First-principles data

crystal  symmetry  system  method  remark  result
free-standing α-Al₂O₃(0001) slab (corundum, R3̄c) with 12 cation layers  -  bare slab, Miller indices for a 4.8 × 4.8 × 13.0 Å cell  r2SCAN+rVV10  not checked against measurements; the k-mesh can miss a band edge  ionization energy averaged over both surfaces 6.65 eV; E_ea averaged over the two sides 1.24 eV; calculated band gap (counting any surface states) 5.41 eV
Si-terminated HfSi(210) slab (bulk axes b < c < a) with adsorbed cyclic CH₂CH₂CH₂CHCH  -  -  detailed balance with unit sticking on rev-vdW-DF2  this method missed its lab check on binding energies  log10(k_des/s⁻¹) at 200 °C 7.3; log10(k_des/s⁻¹) at 300 °C 8.9; log10(k_des/s⁻¹) at 400 °C 10.0
gas-phase dissociation Rh(acac)2⁻ → Rh(acac) + acac⁻  -  acac: acetylacetonato  ωB97M-V//ωB97X-D3(BJ)  not checked against measurements; a ground state's spin is unsure; spin-contaminated  E_diss at 0 K 2.66 eV
zinc-blende AlAs  F-43m  Hf on Al's site, with the pure elements as reservoirs  r2SCAN with HSE06 band edges  not checked against measurements  defect formation energy at mid-gap 0.75 eV; q minimizing the formation energy E_f(q) at E_F = E_g/2 above the VBM 1 e
Ta_6 cluster supported on a MoS₂ monolayer  -  most stable cluster geometry obtained, surface reaction not included  HSE06+D3(BJ)//r2SCAN+rVV10  the same calculation in r2SCAN+rVV10 missed its lab check; rests on an intact structure that is metastable against reacting with the surface; the program warned about an electronic state  binding energy per atom relative to isolated adatoms (positive = bound) 2.68 eV; E_b = (E_slab + n E_atom − E_cluster/slab)/n 5.73 eV
third activated complex of the reaction in which an aqueous OH⁻ ion breaks the silicon–germanium bond of the SiGe model compound Si(GeH₃)(OH)₂-GeH₃  -  3 further explicit waters, etchant at 1 mol/L, associative path; at this point: H transfer  ωB97M-V/SMD//B3LYP-D4  -  IAO charge on the central Si atom 1.58 e; IAO-derived partial atomic charge on the Ge being displaced -0.11 e
P21/c Hf₀.₅Zr₀.₅O₂ with 6.25% of the cations replaced by Y, charge-balanced by O vacancies at 1.56% site concentration  -  epitaxially strained to the (111) plane of the polar phase at 0% biaxial strain, in its own lowest-energy orientation, single Hf₁₅Zr₁₅Y₂O₆₃ SQS  HSE06 on r2SCAN+rVV10 geometries  not checked against measurements; the monoclinic phase is strongly distorted  top of the occupied states relative to that of the polar orthorhombic Pca2_1 film, anion-aligned -0.08 eV; conduction band edge relative to that of the polar Pca21 film, with levels aligned at the anions 0.44 eV
gaseous IrH(PF3)  -  name: hydrido(trifluorophosphine)iridium  CCSD(T)//ωB97X-D3(BJ)  not checked against measurements  vertical ionization potential 8.37 eV; adiabatic ionisation energy 8.09 eV; vertical EA 1.10 eV; negative-ion vertical detachment energy 3.21 eV
4H-silicon carbide  -  hydrogen–phosphorus complex (Hᵢ–P_Si), 4H polytype, charge 0, Cs symmetry, local vibrational mode: the highest of 5  RPBE at r2SCAN's lattice  -  harm. freq. 1509 cm^-1
gas-phase dissociative ionization e⁻ + GaBr3(py) → GaBr2(py)⁺ + Br + 2 e⁻  -  py: pyridine  r2SCAN-D4//ωB97X-D3(BJ)  not checked against measurements  thermochemical onset at 0 K 9.85 eV
gas-phase ligand exchange Ni(CH2CHCH2)Cp + AlCl3 → NiCpCl + Al(CH2CHCH2)Cl2  -  -  PW6B95-D3(BJ)//ωB97X-D3(BJ)  not checked against measurements; spin-contaminated  relative enthalpy ΔH of the singlet TS in step 1 of 2 at 298 K (separated reactants as zero) -42.9 kJ/mol
BuPO3H2 adsorbed on bare monoclinic WO3(001)  -  0.92 intact molecules per nm²  r2SCAN+rVV10  -  shortest interfacial O-W bond, adsorbate O to substrate W 2.12 Å; shortest hydrogen-to-acceptor distance, O-H···O, with the H from the adsorbate 1.69 Å; largest adsorption-induced change in P-O bond length -0.044 Å; largest adsorption-induced change in O-H bond length 0.025 Å
H/Si(111) at a coverage of one H on every top-layer Si atom  -  etch step (*Si)SiH2(OH) + H2O(g) → *SiH + SiH2(OH)2(g) (H2O breaking the last Si-Si back bond), 1.15 nm² slab model  r2SCAN+rVV10  this method missed its lab check on barriers  intrinsic activation barrier (referenced to the adsorbed reactants) 1.35 eV; transition state energy E_TS referenced to the free reactants 0.96 eV; reverse activation barrier with respect to the adsorbed final state 1.93 eV
indium zinc oxide (amorphous, 1 In per 3 Zn)  -  Zn atom (bonded to 4 O; 1.99 Å from the defect) at an O vacancy (charge +2; the missing O was bonded to 1 In and 4 Zn; nearest metals Zn at 2.0 Å, Zn at 2.0 Å, In at 2.3 Å, Zn at 2.8 Å and Zn at 2.9 Å)  r2SCAN  such values missed their lab check; a learned potential made the glass  ⁶⁷Zn NMR quadrupolar coupling parameter C_Q -20.1 MHz; η_Q 0.84
(110) GaAs capped with HfO₂  -  model's only As atom bonded to three Ga and two Hf in the GaAs in a stack  PBEsol on HSE06 geometries  atoms' shifts narrowly missed their lab check; one small model of the interface  initial-state As 3d binding-energy shift (relative to the mean line inside the GaAs) -0.27 eV
alpha-germanium telluride  R3m  niobium on the germanium site (Nb_Ge)  HSE06  this method missed its lab check  max. stable charge state q 1 e; lower end of the stable charge-state range 0.00 e
monoclinic hafnium oxide  P2₁/c  hydrogen–zirconium complex (Hᵢ–Zr_Hf), spin magnetic moments of 1 and 0 μB in charge states 0 and -1, respectively, metastable in charge state 0  DD-r2SCAN  one charge is never the lowest (negative U); the host also self-traps holes; such barriers missed their lab check, and real ones can be far lower  ΔE_b for hole capture, q = -1 (classical, from potential energy curves along the configuration coordinate) 0.54 eV; hole capture barrier from Marcus theory (initial charge state -1) 0.18 eV
F⁻-promoted hydrolytic cleavage of the Si–N bond of Si(OH)₃-N(SiH₃)₂ (a cluster representing silicon nitride) in water  -  adduct-free direct pathway, 1 M etchant, 3 added explicit waters  ωB97M-V/SMD//B3LYP-D4  this method missed its lab check; ωB97M-V's Si-N barriers are far below those from measured etch rates  Gibbs energy of activation at 25 °C taken as the largest increase from the reactants or any preceding minimum 95.7 kJ/mol; lg(k/s⁻¹) per bond from Eyring theory at 25 °C and c(etchant) = 1 mol/L -4.0; log_10 of the per-bond second-order Eyring rate constant (M⁻¹ s⁻¹) at 25 °C in the dilute limit -4.0
gas-phase ion-pair formation e⁻ + SnCp(OH) → SnCp⁺ + OH⁻ + e⁻  -  -  CCSD(T)//ωB97X-D3(BJ)  not checked against measurements  thermochemical onset at 0 K 7.41 eV
monoclinic (P21/c) Hf₀.₅Zr₀.₅O₂ where La and Si occupy 6.25% and 3.12% of the cation sites and compensating vacancies occupy 1.56% of the O sites  -  cell and ions relaxed to zero stress, single Zr₁₅Hf₁₄La₂SiO₆₃ SQS cell  LDA  not checked against measurements  shortest pseudocubic lattice parameter 5.118 Å; intermediate pseudocubic lattice parameter 5.180 Å; maximum pseudocubic lattice parameter 5.255 Å
first intermediate in the aqueous cleavage of the Si-O bond of Si(OSiH3)2(CH3)-OSiH3 (a cluster model of a low-k organosilicate) by water (helped by H2PO4⁻)  -  3 further explicit waters, etchant at 1 mol/L, associative path; at this point: adduct  ωB97M-V/SMD//B3LYP-D4  -  WBI(Si–O_leaving) 0.70; IAO charge on the central Si atom 1.76 e; IAO-derived partial atomic charge on the O being displaced -1.01 e
iridium (Ir)  Fm3̄m  interstitial chlorine atom (Clᵢ), most favorable position, Cl 4-fold coordinated by Ir, with respect to Cl in gaseous Cl₂  RPBE on rescaled r2SCAN geometries  not checked against measurements; the small cell strains the interstitial, raising its energy  solution energy without ZPE correction 8.24 eV; E_sol incl. r2SCAN ZPE 8.32 eV
gas-phase dissociative electron attachment e⁻ + IrCp(CO)(NMe3) → IrCp(CO)⁻ + NMe3  -  -  B2GP-PLYP-D3(BJ)//ωB97X-D3(BJ)  not checked against measurements  thermochemical onset at 0 K 0.20 eV
carbon replacing one aluminum atom in the outermost layer of the (110) surface of NiAl terminated by aluminum and nickel  -  carbon relaxes away from the ideal site  RPBE on rescaled rev-vdW-DF2 geometries  the same calculation in rev-vdW-DF2 missed its lab check on pure metals  formation energy of substitutional C at the Al site with respect to CH₄(g) − 2 H₂(g) and Al(s) 4.79 eV
OH⁻-induced splitting of Si(NH₂)₃-NHCH₃ (SiCN model cluster) at its Si–N bond under aqueous conditions  -  3 additional explicit water molecules, 1 M etchant, associative mechanism  r2SCAN-D4/SMD//B3LYP-D4  this method missed its lab check; the change with temperature is unreliable; ωB97M-V's Si-N barriers are far below those from measured etch rates  lg(k/s⁻¹) per bond from Eyring theory at 80 °C and c(etchant) = 1 mol/L 0.8
molybdenum disilicide (MoSi₂)  I4/mmm  interstitial hydrogen atom (Hᵢ)  r2SCAN + defect scattering theory  not checked against measurements; only the initial slope, as a whole at.% may add far less; may not be converged with the cell's size  direction-averaged residual resistivity per atomic percent in the dilute limit 12.7 μΩ cm per at.%; specific residual resistivity along the a axis (dilute limit) 14.1 μΩ cm per at.%; residual resistivity increase per at.% of defects along [001], dilute limit 9.81 μΩ cm per at.%
electron-impact ion-pair formation from gas-phase AlFCl₂ giving AlFCl⁺ and Cl⁻  -  -  CCSD(T)//ωB97X-D3(BJ)  not checked against measurements  thermochemical onset at 0 K 9.65 eV
bare Cu(111)  -  C atom (bonded to O and Ru, and to Cu of the surface; one of 2 alike) of intact adsorbed tricarbonyl(1,3-cyclohexadiene)ruthenium, coverage 1.14 per nm²  r2SCAN+rVV10  at best metastable, as a reacted form is lower  bond length d(C-O) 1.17 Å; bond length d(C-Ru) 2.15 Å; d(C–Cu_surf) 1.94 Å; height above the topmost non-hydrogen atom of the adsorbate-free surface 1.9 Å
rutile TiO₂(110) after surface fluorination to a terminal F coverage of 5.2/nm² and a bridging F coverage of 5.2/nm²  -  etch step *TiF2 + HF(g) → *TiF2-F + H (on 1 O) (HF splitting its H-F bond), site with one Ti having initial d(Ti–O) = 1.86, 1.90, 1.90, 2.02 Å and d(Ti–F) = 1.97, 1.97 Å, cell area 1.15 nm²  r2SCAN+rVV10  not checked against measurements; sensitive to the slab's thickness; the surface is metastable, as it has a lower form  ΔE‡ relative to the adsorbed state 1.09 eV; apparent activation barrier relative to the separated reactants 0.80 eV; reverse activation barrier, E_a,rev 0.37 eV; overall activation energy, taken as the largest climb from any state to a later one 1.09 eV
the aqueous cleavage of the Si-Si bond of SiH(SiH3)F-SiH3 (a cluster model of silicon) by OH⁻  -  3 further explicit waters, etchant at 1 mol/L, associative path  LC-ωPBE-D3(BJ)/SMD//B3LYP-D4  this method missed its lab check; in ωB97M-V/SMD it lies below a neighboring minimum, so is no barrier from that side  Gibbs activation energy ΔG‡ of TS1 measured from the separate reactants (2 H transfers with formation of the Si-O bond, 25 °C) 32.8 kJ/mol; G(TS3, H transfer) − G(isolated reactants) at 25 °C 8.4 kJ/mol
Cl substituting for Al at the Σ5 (310)[001] symmetric tilt grain boundary in θ-CuAl₂  -  1 solute atom per 0.91 nm²  PBEsol  not checked against measurements  ΔW_sep per solute atom (Rice-Wang), as-cleaved solute site, negative for embrittlement -1.58 eV
amorphous In-Ga-Zn oxide (In:Ga:Zn = 10:1:1)  -  O atom (bonded to 2 In and 1 Ga at 1.83 to 2.10 Å), defect-free, quenched sample 1  HSE06 on r2SCAN geometries  such values missed their lab check; a learned potential made the glass  nuclear quadrupole coupling constant C_Q of ¹⁷O 5.04 MHz